DFT results

r2SCAN+rVV10 run on Q³ α-cristobalite SiO2(101) surface (4.9 SiOH nm⁻²), band of the bend of OH bonded to Si (mixed with the Si-O stretch of OH bonded to Si; the 2nd highest in wavenumber of 3 such; one mode per cell) at the reacting site before the step Sn-O-H* + HfCl4 → Sn-O-HfCl3* + HCl (earlier: SnCl4 binds at O-H and loses Cl as HCl, then H2O replaces the grafted group's Cl with OH, releasing HCl (three times)), 1.6 nm² per periodic cell finished: weight of the assigned motion in the band = 62 %
r2SCAN+rVV10 run on β-Si3N4(0001) functionalized with NH2 at 6.0/nm² and NH at 6.0/nm², band of the rock of CH2 bonded to C and N (mixed with the rock of CH3 bonded to C; the lower in wavenumber of 2 such; one mode per cell) at the reacting site before the step N-Hf(NH2)(NEtMe)2* + NH3 → N-Hf(NH2)2(NEtMe)* + HNEtMe (earlier: Hf(NEtMe)4 binds at N-H and loses NEtMe as HNEtMe, then NH3 replaces the grafted group's NEtMe with NH2, releasing HNEtMe), 1.5 nm² per periodic cell finished: weight of the assigned motion in the band = 45 %
r2SCAN+rVV10 run on hydroxylated α-Al2O3(0001), with 15.3 bridging OH per nm², band of the rock of CH3 bonded to Si (the 2nd highest in wavenumber of 3 such; 2 modes per cell) at the reacting site before the step O-SiMe3* + Al2Me6 → O-Al2Me5* + SiMe4 (earlier: SiMe3(NMe2) binds at O-H and loses NMe2 as HNMe2), 1.4 nm² cell finished: weight of the assigned motion in the band = 57 %
r2SCAN+rVV10 run on amorphous InGaZnO4 with 6.9 OH per nm², band of the bend of OH bonded to Ga and In (mixed with the bend of OH bonded to two Zn; the lower in wavenumber of 2 such; one mode per cell) at the reacting site before the step O-SiH3* + H2O → O-SiH2(OH)* + H2 (earlier: SiH3(NiPr2) binds at O-H and loses NiPr2 as HNiPr2), 1.2 nm² cell (remark: one small patch, and a learned potential made the glass) finished: weight of the assigned motion in the band = 76 %
r2SCAN+rVV10 run on bare (110)-oriented Mo, band of the rock of CH3 bonded to C (mixed with the wag of CH2 bonded to C and Zn; the 2nd highest in wavenumber of 5 such; one mode per cell) at the reacting site after the step ZnEt2 → ZnEt* + Et*, 1.1 nm² per periodic cell (remark: the product may have lower forms) finished: weight of the assigned motion in the band = 49 %
r2SCAN+rVV10 run on Si(100)-(2×1)-H phase with all dimers doubly occupied as H–Si–Si–H, band of the skeletal bend at CH bonded to two C (the lower in wavenumber of 2 such; one mode per cell) at the reacting site after the step Si-H* + CoCp2 → Si-C5H5* + CoH(C5H5), 1.2 nm² per periodic cell (remark: the product may have lower forms) finished: weight of the assigned motion in the band = 77 %
r2SCAN+rVV10 run on bare (0001)-oriented Ru, band of the skeletal bend at C bonded to two C, O and Ru (mixed with the skeletal bend at CH bonded to two C and Ru; the highest in wavenumber of 4 such; one mode per cell) at the reacting site after the step Cu(acac)2 → Cu(acac)* + acac*, 1.0 nm² per periodic cell (remark: the product may have lower forms) finished: weight of the assigned motion in the band = 39 %